At the r2SCAN+rVV10 with PBEsol's Born charges and ε∞ level, CaTiO3 (perovskite, 8 f.u. cell, 1 Y in place of Ti, 1 F in place of O) (most stable configuration found, fully relaxed, P1 symmetry, pseudocubic a ≤ b ≤ c, clamped single-domain values at 0 K) (remark: this method missed its lab check; the cell is polar, so this may be a frozen ferroelectric's response; r2SCAN+rVV10 overestimates undoped CaTiO3's permittivity) shows a lowest principal static dielectric constant of 65.4, an intermediate principal static dielectric constant of 74.5 and a highest principal value of the static permittivity tensor of 81.7.

At the DFT-PBEsol level, rutile-phase TiO2 ((111) film at +2% biaxial strain, space group C2, the ideal rutile cell's axes a ≤ b, single domain at 0 K and fixed strain) (remark: the same calculation in r2SCAN+rVV10 missed its lab check; functionals give different space groups; undoped rutile TiO2 comes out much too soft) shows a lowest principal static dielectric constant of 132, an intermediate principal static dielectric constant of 165 and a highest principal value of the static permittivity tensor of 710.

According to r2SCAN+rVV10 with PBEsol's Born charges and ε∞, RP-phase Sr3Sn2O7 (stress-free, space group Cmc21, the ideal Ruddlesden-Popper cell's axes a ≤ b, single domain at 0 K and fixed strain) (remark: not checked against measurements) has a lowest principal static dielectric constant of 12.5, an intermediate principal static dielectric constant of 14.9 and a highest principal value of the static permittivity tensor of 20.2.

According to DFT-PBEsol, rutile-phase TiO2 containing 1 Er and 1 Ta in place of Ti atoms per 8 formula units (lowest-energy config. found, zero-stress cell, s.g. Cm, ideal-rutile axes a ≤ b, monodomain, const. strain, 0 K) (remark: the same calculation in r2SCAN+rVV10 missed its lab check; a very soft mode makes the permittivity uncertain along one axis; the cell is polar, so this may be a frozen ferroelectric's response; undoped rutile TiO2 comes out much too soft) has a lowest principal static dielectric constant of 94.9, an intermediate principal static dielectric constant of 108 and a highest principal value of the static permittivity tensor of 650.

At the DFT-PBEsol level, perovskite BaTiO3:N,F (1 N_O + 1 F_O per 8 f.u.) (lowest-energy configuration found, relaxed at zero stress, space group Cm, pseudocubic axes a ≤ b ≤ c, single domain, clamped, 0 K) (remark: the same calculation in r2SCAN+rVV10 missed its lab check; functionals disagree over twofold along one direction; the cell is polar, so this may be a frozen ferroelectric's response) shows a lowest principal static dielectric constant of 28.7, an intermediate principal static dielectric constant of 132 and a highest principal value of the static permittivity tensor of 196.

At the r2SCAN+rVV10 with PBEsol's Born charges and ε∞ level, aluminum- and vanadium-doped TiO2 anatase (1 Al and 1 V in place of titanium in 8 formula units) (lowest-energy arrangement identified, zero stress, space group P2, ideal anatase setting with a ≤ b, monodomain, clamped (constant-strain) response at 0 K) (remark: this method missed its lab check; functionals disagree on whether it's polar; the cell is polar, so this may be a frozen ferroelectric's response) shows a lowest principal static dielectric constant of 30.7, an intermediate principal static dielectric constant of 54.8 and a highest principal value of the static permittivity tensor of 81.3.

According to DFT (LDA), rutile TiO2 with 1 Y for Ti and 1 Cl for O in 8 formula units (lowest arrangement found, stress-free, space group Cm, the ideal rutile cell's axes a ≤ b, single domain at 0 K and fixed strain) (remark: the same calculation in r2SCAN+rVV10 missed its lab check; the cell is polar, so this may be a frozen ferroelectric's response; undoped rutile TiO2 comes out much too soft) has a lowest principal static dielectric constant of 19.7, an intermediate principal static dielectric constant of 42.4 and a highest principal value of the static permittivity tensor of 114.

According to DFT-PBEsol, perovskite SrTiO3 with 1 In for Ti and 1 F for O in 8 formula units (lowest arrangement found, stress-free, space group P1, pseudocubic axes a ≤ b ≤ c, single domain at 0 K and fixed strain) (remark: the same calculation in r2SCAN+rVV10 missed its lab check; the cell is polar, so this may be a frozen ferroelectric's response; omits the quantum motion that keeps real SrTiO3 non-polar) has a lowest principal static dielectric constant of 59.9, an intermediate principal static dielectric constant of 97.8 and a highest principal value of the static permittivity tensor of 118.

According to DFT (LDA), rutile TiO2 with 1 Ga for Ti and 1 Ta for Ti in 8 formula units (lowest arrangement found, stress-free, space group Cm, the ideal rutile cell's axes a ≤ b, single domain at 0 K and fixed strain) (remark: the same calculation in r2SCAN+rVV10 missed its lab check; the cell is polar, so this may be a frozen ferroelectric's response; undoped rutile TiO2 comes out much too soft) has a lowest principal static dielectric constant of 101, an intermediate principal static dielectric constant of 105 and a highest principal value of the static permittivity tensor of 158.

At the r2SCAN+rVV10 with PBEsol's Born charges and ε∞ level, Mg-doped rutile TiO2 with 1 Mg replacing Ti and 1 O vacancy per 8 formula units (most stable candidate in the search, -2% biaxially strained (001) layer with Cm symmetry, rutile prototype axes with b ≥ a, monodomain at 0 K with no strain relaxation) (remark: this method missed its lab check; the cell is polar, so this may be a frozen ferroelectric's response; undoped rutile TiO2 comes out much too soft) shows a lowest principal static dielectric constant of 60.9, an intermediate principal static dielectric constant of 63.8 and a highest principal value of the static permittivity tensor of 85.8.

At the DFT-PBEsol level, perovskite SrTiO3 ((001) film at +1% biaxial strain, space group Ima2, pseudocubic axes a ≤ b, single domain at 0 K and fixed strain) (remark: the same calculation in r2SCAN+rVV10 missed its lab check; a very soft mode makes the permittivity uncertain normal to the film; the cell is polar, so this may be a frozen ferroelectric's response; omits the quantum motion that keeps real SrTiO3 non-polar) shows a lowest principal static dielectric constant of 66.5, an intermediate principal static dielectric constant of 191 and a highest principal value of the static permittivity tensor of 248.

At the r2SCAN+rVV10 with PBEsol's Born charges and ε∞ level, aluminum- and vanadium-doped TiO2 anatase (1 Al and 1 V in place of titanium in 16 formula units) (lowest-energy arrangement identified, zero stress, space group P1, ideal anatase setting with a ≤ b, monodomain, clamped (constant-strain) response at 0 K) (remark: this method missed its lab check; the cell is polar, so this may be a frozen ferroelectric's response) shows a lowest principal static dielectric constant of 27.7, an intermediate principal static dielectric constant of 47.8 and a highest principal value of the static permittivity tensor of 53.3.

At the DFT (LDA) level, rutile-phase TiO2 ((110) film strained 25% of the way to the lattice of RuO2, space group Cmmm, the ideal rutile cell's axes a ≤ b, single domain at 0 K and fixed strain) (remark: the same calculation in r2SCAN+rVV10 missed its lab check; functionals disagree on whether it's polar; undoped rutile TiO2 comes out much too soft) shows a lowest principal static dielectric constant of 211, an intermediate principal static dielectric constant of 275 and a highest principal value of the static permittivity tensor of 630.

According to DFT (LDA), zirconium-alloyed rutile TiO2 containing 1 Zr in place of Ti per 8 formula units ((001) film at -2% biaxial strain, space group C2, the ideal rutile cell's axes a ≤ b, single domain at 0 K and fixed strain) (remark: the same calculation in r2SCAN+rVV10 missed its lab check; functionals disagree on whether it's polar; the cell is polar, so this may be a frozen ferroelectric's response; undoped rutile TiO2 comes out much too soft) has a lowest principal static dielectric constant of 94.2, an intermediate principal static dielectric constant of 183 and a highest principal value of the static permittivity tensor of 283.

According to r2SCAN+rVV10 with PBEsol's Born charges and ε∞, La-doped rutile TiO2 with 2 La replacing Ti and 1 O vacancy per 8 formula units (most stable structure found, P1 symmetry, monodomain (110) film epitaxially constrained to SnO2, axes referred to ideal rutile with a ≤ b, evaluated at fixed strain and 0 K) (remark: this method missed its lab check; the rutile cell is probably only metastable; the rutile cell is partly reconstructed; functionals disagree on how polar it is; for one orientation of the dopants; undoped rutile TiO2 comes out much too soft) has a lowest principal static dielectric constant of 15.7, an intermediate principal static dielectric constant of 22.4 and a highest principal value of the static permittivity tensor of 37.4.

At the r2SCAN+rVV10 with PBEsol's Born charges and ε∞ level, Ruddlesden-Popper Ba2TiO4 (stress-free, space group Cmcm, the ideal Ruddlesden-Popper cell's axes a ≤ b, single domain at 0 K and fixed strain) (remark: this method missed its lab check; functionals disagree over twofold along one direction; functionals give different space groups) shows a lowest principal static dielectric constant of 19.7, an intermediate principal static dielectric constant of 75.1 and a highest principal value of the static permittivity tensor of 122.

At the DFT-PBEsol level, a (100)-oriented TiO2/SiO2 superlattice in the rutile structure (7 then 1 cation planes per repeat, cell relaxed to zero stress and then held fixed, P2/m symmetry, axes referred to ideal rutile, one domain, 0 K) (remark: the same calculation in r2SCAN+rVV10 missed its lab check; undoped rutile TiO2 comes out much too soft) shows a lowest principal static dielectric constant of 70.6, an intermediate principal static dielectric constant of 115 and a highest principal value of the static permittivity tensor of 336.

At the r2SCAN+rVV10 with PBEsol's Born charges and ε∞ level, rutile-structured TiO2 with 1 yttrium substituted for titanium and 1 interstitially incorporated lithium per 8 formula units (stress-free P1 phase, most stable arrangement tested, ideal rutile frame with a ≤ b, single-domain state at fixed strain and 0 K) (remark: this method missed its lab check; the cell is polar, so this may be a frozen ferroelectric's response; undoped rutile TiO2 comes out much too soft) shows a lowest principal static dielectric constant of 20.5, an intermediate principal static dielectric constant of 68.1 and a highest principal value of the static permittivity tensor of 77.0.

According to r2SCAN+rVV10 with PBEsol's Born charges and ε∞, (Gd, H) co-doped anatase TiO2 (1 Gd_Ti + 1 H_i in 8 f.u.) (lowest-energy arrangement identified, zero stress, space group P1, ideal anatase setting with a ≤ b, monodomain, clamped (constant-strain) response at 0 K) (remark: this method missed its lab check; the cell is polar, so this may be a frozen ferroelectric's response) has a lowest principal static dielectric constant of 24.0, an intermediate principal static dielectric constant of 36.8 and a highest principal value of the static permittivity tensor of 61.7.

According to DFT-PBEsol, a perovskite SrTiO3/CaHfO3 (110) superlattice (1 and 1 cation planes in turn, stress-free, space group Ccc2, pseudocubic axes a ≤ b, single domain at 0 K and fixed strain) (remark: the same calculation in r2SCAN+rVV10 missed its lab check; the cell is polar, so this may be a frozen ferroelectric's response; omits the quantum motion that keeps real SrTiO3 non-polar) has a lowest principal static dielectric constant of 23.1, an intermediate principal static dielectric constant of 41.1 and a highest principal value of the static permittivity tensor of 47.1.

At the DFT (LDA) level, perovskite-structured KNbO3 (zero-stress R3m structure, a_pc ≤ b_pc ≤ c_pc, single domain, fixed strain, T = 0 K) (remark: the same calculation in r2SCAN+rVV10 missed its lab check; the cell is polar, so this may be a frozen ferroelectric's response; one mode may be slightly unstable) shows a lowest principal static dielectric constant of 51.9, an intermediate principal static dielectric constant of 90.2 and a highest principal value of the static permittivity tensor of 93.5.

At the DFT (LDA) level, zirconium-alloyed rutile TiO2 containing 1 Zr in place of Ti per 8 formula units (single-domain Cm film, coherent (110) epitaxy on MoO2, ideal rutile axes chosen so that a ≤ b, fixed-strain response at 0 K) (remark: the same calculation in r2SCAN+rVV10 missed its lab check; for one orientation of the dopants; the cell is polar, so this may be a frozen ferroelectric's response; undoped rutile TiO2 comes out much too soft) shows a lowest principal static dielectric constant of 31.9, an intermediate principal static dielectric constant of 68.8 and a highest principal value of the static permittivity tensor of 75.1.

According to r2SCAN+rVV10 with PBEsol's Born charges and ε∞, hafnium-alloyed rutile TiO2 containing 1 Hf in place of Ti per 8 formula units (single-domain Cm film, coherent (110) epitaxy on SnO2, ideal rutile axes chosen so that a ≤ b, fixed-strain response at 0 K) (remark: this method missed its lab check; functionals give different space groups; for one orientation of the dopants; the cell is polar, so this may be a frozen ferroelectric's response; undoped rutile TiO2 comes out much too soft) has a lowest principal static dielectric constant of 55.0, an intermediate principal static dielectric constant of 108 and a highest principal value of the static permittivity tensor of 158.

At the r2SCAN+rVV10 with PBEsol's Born charges and ε∞ level, Y-doped rutile TiO2 with 2 Y replacing Ti and 1 O vacancy per 8 formula units (lowest-energy configuration found, (001) film under 0% biaxial strain, space group Imm2, ideal rutile axes with a ≤ b, single domain, 0 K, constant strain) (remark: this method missed its lab check; undoped rutile TiO2 comes out much too soft) shows a lowest principal static dielectric constant of 13.6, an intermediate principal static dielectric constant of 44.5 and a highest principal value of the static permittivity tensor of 45.1.

According to DFT-PBEsol, rutile-phase TiO2 containing 1 Al and 1 Ta in place of Ti atoms per 8 formula units (most stable candidate in the search, +2% biaxially strained (001) layer with Cm symmetry, rutile prototype axes with b ≥ a, monodomain at 0 K with no strain relaxation) (remark: the same calculation in r2SCAN+rVV10 missed its lab check; the cell is polar, so this may be a frozen ferroelectric's response; undoped rutile TiO2 comes out much too soft) has a lowest principal static dielectric constant of 87.2, an intermediate principal static dielectric constant of 133 and a highest principal value of the static permittivity tensor of 650.

At the DFT-PBEsol level, rutile TiO2 with 1 Si for Ti in 8 formula units ((101) film clamped to the lattice of SnO2, space group P1, the ideal rutile cell's axes, single domain at 0 K and fixed strain) (remark: the same calculation in r2SCAN+rVV10 missed its lab check; the cell is polar, so this may be a frozen ferroelectric's response; undoped rutile TiO2 comes out much too soft) shows a lowest principal static dielectric constant of 45.0, an intermediate principal static dielectric constant of 65.3 and a highest principal value of the static permittivity tensor of 92.9.

At the r2SCAN+rVV10 with PBEsol's Born charges and ε∞ level, perovskite BaSnO3 ((111) film at +2% biaxial strain, space group R-3m, pseudocubic axes a ≤ b ≤ c, single domain at 0 K and fixed strain) (remark: not checked against measurements; functionals give different space groups) shows a lowest principal static dielectric constant of 18.7, an intermediate principal static dielectric constant of 21.3 and a highest principal value of the static permittivity tensor of 21.7.

At the DFT (LDA) level, Er-substituted anatase TiO2 with 2 Er on the Ti sublattice and 1 vacancy on the O sublattice per 8 f.u. (lowest-energy arrangement identified, zero stress, space group P1, ideal anatase setting with a ≤ b, monodomain, clamped (constant-strain) response at 0 K) (remark: the same calculation in r2SCAN+rVV10 missed its lab check; the anatase cell is probably only metastable; the anatase cell is partly reconstructed) shows a lowest principal static dielectric constant of 14.4, an intermediate principal static dielectric constant of 20.7 and a highest principal value of the static permittivity tensor of 22.5.

At the r2SCAN+rVV10 with PBEsol's Born charges and ε∞ level, scandium- and vanadium-doped TiO2 anatase (1 Sc and 1 V in place of titanium in 16 formula units) (lowest-energy arrangement identified, zero stress, space group P1, ideal anatase setting with a ≤ b, monodomain, clamped (constant-strain) response at 0 K) (remark: this method missed its lab check; the cell is polar, so this may be a frozen ferroelectric's response) shows a lowest principal static dielectric constant of 27.5, an intermediate principal static dielectric constant of 52.6 and a highest principal value of the static permittivity tensor of 61.0.

According to DFT-PBEsol, germanium-alloyed rutile TiO2 containing 1 Ge in place of Ti per 8 formula units ((110) film at +2% biaxial strain, space group Cm, the ideal rutile cell's axes a ≤ b, single domain at 0 K and fixed strain) (remark: the same calculation in r2SCAN+rVV10 missed its lab check; a very soft mode makes the permittivity uncertain normal to the film; functionals disagree on whether it's polar; for one orientation of the dopants; the soft mode is very sensitive to the pseudopotentials; the cell is polar, so this may be a frozen ferroelectric's response; undoped rutile TiO2 comes out much too soft) has a lowest principal static dielectric constant of 191, an intermediate principal static dielectric constant of 291 and a highest principal value of the static permittivity tensor of 302.

According to DFT-PBEsol, SrTiO3 (perovskite, 8 f.u. cell, 6 Y in place of Sr, 6 Al in place of Ti) (one quasi-random cell, stress-free, space group Pm, pseudocubic axes a ≤ b ≤ c, single domain at 0 K and fixed strain) (remark: the same calculation in r2SCAN+rVV10 missed its lab check; omits the quantum motion that keeps real SrTiO3 non-polar) has a lowest principal static dielectric constant of 21.0, an intermediate principal static dielectric constant of 23.9 and a highest principal value of the static permittivity tensor of 27.2.

According to DFT-PBEsol, Ba-substituted perovskite SrTiO3 (4 Ba on Sr sites per 8 formula units) (one quasi-random cell, (110) film at +2% biaxial strain, space group Cc, pseudocubic axes a ≤ b, single domain at 0 K and fixed strain) (remark: the same calculation in r2SCAN+rVV10 missed its lab check; for one orientation of the dopants; the cell is polar, so this may be a frozen ferroelectric's response; omits the quantum motion that keeps real SrTiO3 non-polar) has a lowest principal static dielectric constant of 34.1, an intermediate principal static dielectric constant of 76.2 and a highest principal value of the static permittivity tensor of 90.1.